Computed values

Within rev-vdW-DF2 in Quantum ESPRESSO on VASP's geometries, a bilayer of GaSe-type GaInS2 (S-Ga-In-S from the bottom) on SnS2 midway between AbC AbbA and AbC BccB stacking (stacking listed bottom to top, anions in uppercase, layers strained to a common in-plane lattice constant) (remark: not checked against measurements) is found to have an energy relative to AbC AbbA stacking of 19.26 meV per unit cell.